PBEsol predicts that Si8 Ti1 W2 Zr1 (space group No. 21) has a density of states within about 0.4 eV of the Fermi level of 0.347 states/eV per atom. PBEsol predicts that W substituting for Mo in Nb2MoRu (space group Fm-3m) (1 in 8) has a density of states within about 0.4 eV of the Fermi level of 0.542 states/eV per atom. r2SCAN gives Al on the In site (8-fold site) in In3 Ir1 (space group No. 136) (1-in-24 replacement) a density of states within about 0.4 eV of the Fermi level of 0.266 states/eV per atom. rev-vdW-DF2 predicts that Re on the Si site (site 2 of 2) in Pd2 Si1 (space group No. 189) (11.1% Re doping) has a density of states within about 0.4 eV of the Fermi level of 0.339 states/eV per atom. LDA predicts that As1 Cr3 Cu2 S8 (space group No. 166) has a density of states within about 0.4 eV of the Fermi level of 0.407 states/eV per atom, a spin polarisation near the Fermi level of 57.80 % and a largest spin moment on one atom of 2.917 μB. vdW-DF2 predicts that a neutral N interstitial in In2 Pd9 Y1 (space group No. 123) (24-site supercell) has a density of states within about 0.4 eV of the Fermi level of 0.448 states/eV per atom. r2SCAN gives Al1 Cu2 In3 (space group No. 42) a density of states within about 0.4 eV of the Fermi level of 0.344 states/eV per atom and an energy of mixing from Al2Cu and In2Cu in the I4/mcm structure of 60.98 meV/atom. r2SCAN+rVV10 predicts that Cr2 Pt8 V1 (space group No. 71) has a density of states within about 0.4 eV of the Fermi level of 0.685 states/eV per atom, a spin polarisation near the Fermi level of 15.18 % and a largest spin moment on one atom of 2.995 μB. PBEsol predicts that Pt8Si (space group I4/mmm) has a density of states within about 0.4 eV of the Fermi level of 0.892 states/eV per atom. r2SCAN gives Sb on the Sn site (6-fold site) in Co3 Sn2 (space group No. 12) (1-in-12 replacement) (remark: doubtful) a density of states within about 0.4 eV of the Fermi level of 0.580 states/eV per atom, a spin polarisation near the Fermi level of -39.43 % and a net spin moment of the cell of 27.9 μB. r2SCAN+rVV10 predicts that Cu substituting for Pt in PtZn3 (space group Pm-3m) (1 in 8) has a density of states within about 0.4 eV of the Fermi level of 0.272 states/eV per atom. r2SCAN gives Co1 Mo6 Pt1 (space group No. 123) a density of states within about 0.4 eV of the Fermi level of 0.973 states/eV per atom. N12 predicts that Zn on the Si site in Pd5 Si2 Y2 (space group No. 123) (1-in-8 replacement) has a density of states within about 0.4 eV of the Fermi level of 0.369 states/eV per atom. LDA predicts that Mg1 Ni1 Si3 (space group No. 107) has a density of states within about 0.4 eV of the Fermi level of 0.350 states/eV per atom. HSE06 gives Be12 Fe1 (space group No. 139) a density of states within about 0.4 eV of the Fermi level of 0.123 states/eV per atom. rev-vdW-DF2 predicts that Al2 Hf1 O9 Sr3 (space group No. 164) has a density of states within about 0.4 eV of the Fermi level of 0.566 states/eV per atom.